Calculated properties

## CuPtAsSe2 [Cmc21]
DFT (r2SCAN) results
interband ε2 (0.5 eV): 4.9
interband ε2 (0.75 eV): 12
interband ε2 (1 eV): 19
interband ε2 (1.25 eV): 17
interband ε2 (1.5 eV): 18
interband ε2 (2 eV): 18

## W₁₄NbZr [Cmmm, no. 65]
DFT (r2SCAN) results
interband ε2 (0.5 eV): 36
interband ε2 (0.75 eV): 34
interband ε2 (1 eV): 35
interband ε2 (1.25 eV): 34
interband ε2 (1.5 eV): 33
interband ε2 (2 eV): 24

## Rh₄Ca₂GeSb₃ [P4̄m2, no. 115]
DFT (r2SCAN) results
interband ε2 (3 eV): 6.7
interband ε2 (5 eV): 6.5

## Mo2Fe3Ni [P63/mmc]
DFT (r2SCAN) results
interband ε2 (3 eV): 20
interband ε2 (5 eV): 10

## RuHoB₄ [Pbam, no. 55]
DFT (r2SCAN) results
interband ε2 (3 eV): 14
interband ε2 (5 eV): 10

## Y₆AsP₂S₃ [C2/m, no. 12]
DFT (r2SCAN) results
interband ε2 (0.5 eV): 9.1
interband ε2 (0.75 eV): 4.1
interband ε2 (1 eV): 1.8
interband ε2 (1.25 eV): 0.96
interband ε2 (1.5 eV): 0.58
interband ε2 (2 eV): 0.45

## Fe₅WV₄ [P4/mmm, no. 123]
DFT (r2SCAN) results
interband ε2 (0.5 eV): 67
interband ε2 (0.75 eV): 38
interband ε2 (1 eV): 30
interband ε2 (1.25 eV): 31
interband ε2 (1.5 eV): 28
interband ε2 (2 eV): 17

## Pd₄Ni [R3̄m, no. 166]
DFT (r2SCAN) results
interband ε2 (3 eV): 11
interband ε2 (5 eV): 5.0

## BiAu₄Pd₃ [I4/mmm, no. 139]
DFT (r2SCAN) results
interband ε2 (3 eV): 11
interband ε2 (5 eV): 6.0

## Y3Ir2PdAl3 [P-62m]
DFT (r2SCAN) results
interband ε2 (0.5 eV): 76
interband ε2 (0.75 eV): 48
interband ε2 (1 eV): 43
interband ε2 (1.25 eV): 24
interband ε2 (1.5 eV): 21
interband ε2 (2 eV): 12

## ZnAu₂Ba [R3̄m, no. 166]
DFT (r2SCAN) results
interband ε2 (0.5 eV): 32
interband ε2 (0.75 eV): 35
interband ε2 (1 eV): 28
interband ε2 (1.25 eV): 21
interband ε2 (1.5 eV): 13
interband ε2 (2 eV): 11

## Al₈ScLa₃ [P3m1, no. 156]
DFT (r2SCAN) results
interband ε2 (0.5 eV): 85
interband ε2 (0.75 eV): 51
interband ε2 (1 eV): 40
interband ε2 (1.25 eV): 35
interband ε2 (1.5 eV): 31
interband ε2 (2 eV): 31

## In₂Sr₂Ba [P4/mbm, no. 127]
DFT (r2SCAN) results
interband ε2 (0.5 eV): 50
interband ε2 (0.75 eV): 29
interband ε2 (1 eV): 20
interband ε2 (1.25 eV): 22
interband ε2 (1.5 eV): 31
interband ε2 (2 eV): 9.0

## TaHf₂N₄ [Fd3̄m, no. 227]
DFT (r2SCAN) results
interband ε2 (3 eV): 3.9
interband ε2 (5 eV): 8.7

## NdCoAsO [P4/nmm]
DFT (r2SCAN) results
interband ε2 (3 eV): 3.7
interband ε2 (5 eV): 7.5

## Al₃AuSr [I4mm, no. 107]
DFT (r2SCAN) results
interband ε2 (0.5 eV): 32
interband ε2 (0.75 eV): 26
interband ε2 (1 eV): 25
interband ε2 (1.25 eV): 25
interband ε2 (1.5 eV): 23
interband ε2 (2 eV): 20

## CaLa2RuC4 [C2/m]
DFT (r2SCAN) results
interband ε2 (0.5 eV): 38
interband ε2 (0.75 eV): 30
interband ε2 (1 eV): 20
interband ε2 (1.25 eV): 17
interband ε2 (1.5 eV): 15
interband ε2 (2 eV): 12

## Cu₃TeS₂ [C2/m, no. 12]
DFT (r2SCAN) results
interband ε2 (0.5 eV): 61
interband ε2 (0.75 eV): 38
interband ε2 (1 eV): 23
interband ε2 (1.25 eV): 14
interband ε2 (1.5 eV): 11
interband ε2 (2 eV): 8.3

## PdCaGe [Pnma, no. 62]
DFT (r2SCAN) results
interband ε2 (3 eV): 11
interband ε2 (5 eV): 7.0

## IrBiBa₂O₆ [Fm3̄m, no. 225]
DFT (r2SCAN) results
interband ε2 (0.5 eV): 2.1
interband ε2 (0.75 eV): 0.70
interband ε2 (1 eV): 0.64
interband ε2 (1.25 eV): 0.55
interband ε2 (1.5 eV): 0.39
interband ε2 (2 eV): 0.30

## Al₄₀Ba₂₁ [P31m, no. 157]
DFT (r2SCAN) results
interband ε2 (0.5 eV): 55
interband ε2 (0.75 eV): 50
interband ε2 (1 eV): 40
interband ε2 (1.25 eV): 30
interband ε2 (1.5 eV): 25
interband ε2 (2 eV): 21

## Ga₂Zn₂MgBa [P3̄m1, no. 164]
DFT (r2SCAN) results
interband ε2 (3 eV): 13
interband ε2 (5 eV): 4.8

## Rh₇Ca₃B₂ [R3̄m, no. 166]
DFT (r2SCAN) results
interband ε2 (0.5 eV): 109
interband ε2 (0.75 eV): 86
interband ε2 (1 eV): 45
interband ε2 (1.25 eV): 39
interband ε2 (1.5 eV): 28
interband ε2 (2 eV): 16

## Hf2GaAl5 [Pbam]
DFT (r2SCAN) results
interband ε2 (3 eV): 16
interband ε2 (5 eV): 12